At the r2SCAN level, the Ti-W compound TiW (Pbcm) shows a smallest tungsten–tungsten separation d_min of 2.64 Å and a NN Ti–W separation of 2.71 Å. At the HSE06 level, ordered SrPd₂Sb₀.₅As₁.₅ (P4̄m2) shows a theoretical band gap including spin-orbit coupling of 0.00 eV. According to r2SCAN, scandium tungsten gallium carbide (Sc₄W₂Ga₃C₃) (C2/c) has an average Sc Bader charge of 1.61 e, an average W Bader charge of 0.92 e, an average Ga Bader charge of -0.86 e and an average C Bader charge of -1.90 e. At the r2SCAN level, L12 Pt₃Zn shows a wavelength of the reflectance dip of 630 nm and a reflectivity at the dip of 62 %. At the r2SCAN level, the Ca-Au-In compound Ca₃Au₃In (Pnma) shows a PDOS(EF) of calcium 3d orbitals per eV per atom of Ca of 0.34, a PDOS(EF) of gold 5d orbitals per eV per atom of Au of 0.046, a PDOS(EF) of indium 5s orbitals per eV per atom of In of 0.049 and a PDOS(EF) of indium 5p orbitals per eV per atom of In of 0.78. According to r2SCAN+U, ε-FeO(OH) has a Néel temperature of 490 K, a mean-field ordering temperature of 717 K, a Weiss constant θ of -863 K, a bandwidth of the spin-wave dispersion of 77 meV, a max. magnon speed of 28 km/s and a slowest spin-wave velocity vsw of 14 km/s. In experiments on FeO(OH) (goethite, Pnma), the Néel temperature is 400 K (approximate value). In experiments on FeO(OH) (β, I4/m), the Curie-Weiss temperature is -640 K. At the r2SCAN level, LaYMg2 (P4/mmm) shows a Vzz(La) of 2.22 ×10²¹ V/m², an asymmetry parameter of the electric field gradient at La of 0.00, an unsigned quadrupole coupling constant (QCC) of La of 11.1 MHz, a highest pure quadrupole resonance frequency of lanthanum of 2.37 MHz, a Vzz(Y) of -0.24 ×10²¹ V/m² and an asymmetry parameter of the electric field gradient at Y of 0.00. According to r2SCAN, the Nb-V-In compound NbV₄In (F4̄3m) has an absorption cross section per unit volume of a small sphere in water from 400 to 700 nm of 12 μm²/μm³ and an absorption cross section per unit volume of a small sphere in water from 700 to 1350 nm of 3.9 μm²/μm³. At the r2SCAN level, La2GaAl (Amm2) shows a stiffness coefficient c11 of 93.0 GPa, a stiffness coefficient c12 of 23.3 GPa, a stiffness coefficient c13 of 27.2 GPa, a stiffness coefficient c22 of 74.4 GPa, a stiffness coefficient c23 of 31.9 GPa and a stiffness coefficient c33 of 79.9 GPa. At the r2SCAN level, the Th-Ir-Al compound ThIrAl (P6̄2m) shows a mean Bader atomic volume of thorium of 21.3 Å^3, a mean Bader atomic volume of iridium of 30.5 Å^3 and a mean Bader atomic volume of aluminum of 10.1 Å^3. According to r2SCAN+rVV10, thallium uranium selenide (Tl₅USe₄) (C2/m) has a modulus of the U atomic spin moment with SO coupling of 2.22 Bohr magnetons. At the r2SCAN level, Ag3Ga5 (Pmm2) shows a spectral reflectance R(λ) at 450 nm of 86 %, a spectral reflectance R(λ) at 550 nm of 84 %, a spectral reflectance R(λ) at 633 nm of 85 % and a spectral reflectance R(λ) at 650 nm of 86 %.